Simulation summary

Crystal  Symmetry  Method  Free-carrier plasma frequency ωp [eV]
Li₃SbTe₈  I4/mmm, tetragonal  r²SCAN+rVV10, from the optical spectrum  5.33